DFT results

formula & space group & method & heat of formation [eV/atom] & measured \\
\hline
PtLaSb & P6$_3$mc & r2SCAN meta-GGA & -1.34 & - \\
MnKTe$_2$ & I-4m2 & r2SCAN meta-GGA & -0.74 & - \\
Ir$_8$Bi$_3$Sb$_5$Se$_6$S$_2$ & P1 & r2SCAN meta-GGA & -0.45 & - \\
Fe3Rh2TeSe12 & P2/m & r2SCAN meta-GGA & -0.32 & - \\
Si4C4O & P-3m1 & r2SCAN meta-GGA & -0.62 & - \\
Tc$_3$Mo$_3$NaTe$_6$Se$_2$ & R3 & r2SCAN+rVV10 & -0.52 & - \\
Li$_2$Ba$_3$ZrP$_4$O$_{16}$ & P-3 & GGA-PBEsol & -2.83 & - \\
AuK$_2$ & Fm-3m & r2SCAN meta-GGA & -0.20 & - \\
Ta$_2$CaSbO$_3$N$_3$ & R3 & r2SCAN meta-GGA & -1.76 & - \\
ferrous titanate & P-1 & r2SCAN+U & -2.59 & FeTiO3 (ilmenite, R-3): formation enthalpy = -2.502 eV/atom \\
Sc$_5$O$_4$ & I4/m & r2SCAN meta-GGA & -2.78 & - \\
Ba$_2$MgB$_2$O$_6$ & R-3m & r2SCAN0 & -3.06 & - \\